Simulation summary

## ScN(100) on an AlInP2(112) [zincblende (110)] substrate
r2SCAN+rVV10 results
work of separation: 0.71 J m-2
minimum interfacial distance: 1.95 angstrom
interface dipole: -1.81 eV

## GeS2(001) on a CaMg2As2(10-11) substrate
r2SCAN+rVV10 results
work of separation: 0.28 J m-2
minimum interfacial distance: 2.63 angstrom
interface dipole: 0.07 eV

## F-43m BAs(111)B on Cmcm BaZnOS(110)
r2SCAN+rVV10 results
work of separation: 2.62 J m-2
minimum interfacial distance: 1.35 angstrom
interface dipole: 1.94 eV

## Co2FeAl(100) on a NdSF(001) substrate
r2SCAN+rVV10 results
remark: this method failed a lab check: work of separation
work of separation: 2.54 J m-2

## Rh(111) on a Ti-terminated Ti2AlN(0001) substrate
r2SCAN+rVV10 results
remark: this method failed its lab check
work of separation: 6.44 J m-2
interfacial work of adhesion (bounded above by 2γ of the metal): 5.34 J m-2
Young–Dupré contact angle: 0 deg

## Rh2P(100) on a BaSrTi2O6(110) [perovskite (100)] substrate
r2SCAN+rVV10 results
remark: this method failed a lab check: work of separation
work of separation: 2.99 J m-2

## CdZnTe2(001) [zincblende (100)] on a tetragonal PbTiO3(100) substrate
r2SCAN+rVV10 results
work of separation: 0.63 J m-2
minimum interfacial distance: 2.05 angstrom
interface dipole: 1.07 eV

## R3m NiS(11-20) on Fm-3m MgO(100)
r2SCAN+rVV10 results
remark: this method failed a lab check: work of separation
work of separation: 0.48 J m-2

## Ag(001) on a MoSi-terminated Mo5Si3(110) substrate
r2SCAN+rVV10 results
work of separation: 2.67 J m-2
interfacial work of adhesion (bounded above by 2γ of the metal): 2.59 J m-2
Young–Dupré contact angle: 0 deg
metal–substrate distance: 2.05 angstrom

## La2SiO5(010) on an In4Te3(010) substrate
r2SCAN+rVV10 results
work of separation: 0.52 J m-2
minimum interfacial distance: 2.17 angstrom
interface dipole: -1.30 eV

## P63/mmc Os(0001) on Fm-3m Ni(111)
r2SCAN+rVV10 results
work of separation: 5.03 J m-2
minimum interfacial distance: 2.42 angstrom
ΔΦ (Os relative to Ni): 0.36 eV

## Pmn21 Cu2CdSiSe4(110) on I41/amd GdVO4(110)
r2SCAN+rVV10 results
work of separation: 0.56 J m-2
minimum interfacial distance: 2.04 angstrom
interface dipole: -0.02 eV

## Sb2Te3(0001) on a TlInTe2(100) substrate
r2SCAN+rVV10 results
work of separation: 0.23 J m-2
minimum interfacial distance: 3.72 angstrom
interface dipole: 0.02 eV

## CoGa(110) on a Pd3Sn(110) substrate
r2SCAN+rVV10 results
work of separation: 3.24 J m-2
minimum interfacial distance: 2.60 angstrom
ΔΦ (CoGa relative to Pd3Sn): 0.70 eV

## ZnSb2O6(100) on a SnO2(100) substrate
r2SCAN+rVV10 results
work of separation: 3.22 J m-2
minimum interfacial distance: 1.99 angstrom
interface dipole: -0.14 eV

## CuAl2(101) on a SrTa2O6(101) substrate
r2SCAN+rVV10 results
remark: this method failed a lab check: work of separation
work of separation: 0.97 J m-2

## δ-NbN(100) on a CuAlTe2(001) substrate
r2SCAN+rVV10 results
remark: this method failed a lab check: work of separation
work of separation: 0.50 J m-2

## rhombohedral GeTe(11-20) on a Na3As(0001) substrate
r2SCAN+rVV10 results
work of separation: 0.96 J m-2
minimum interfacial distance: 2.36 angstrom
interface dipole: 2.25 eV

## InGa3N4(010) [wurtzite (11-20)] on a Cu2CdSnS4(001) substrate
r2SCAN+rVV10 results
work of separation: 1.13 J m-2
minimum interfacial distance: 1.92 angstrom
interface dipole: 0.38 eV

## WSi2(101) on a Tm(0001) substrate
r2SCAN+rVV10 results
work of separation: 3.73 J m-2
minimum interfacial distance: 2.74 angstrom
ΔΦ (WSi2 relative to Tm): 1.76 eV

## I4/mmm TiGa3(112) on Ima2 Ca2Ga2O5(010)
r2SCAN+rVV10 results
remark: this method failed a lab check: work of separation
work of separation: 1.59 J m-2

## Fe4N(100) on a Bi2GeO5(100) substrate
r2SCAN+rVV10 results
remark: this method failed a lab check: work of separation
work of separation: 2.52 J m-2

## ThGe(100) on a hexagonal CdS(10-10) substrate
r2SCAN+rVV10 results
remark: this method failed a lab check: work of separation
work of separation: 1.08 J m-2

## Ag(111) on a ScRh3(111) substrate
r2SCAN+rVV10 results
work of separation: 2.98 J m-2
minimum interfacial distance: 2.81 angstrom
ΔΦ (Ag relative to ScRh3): 0.39 eV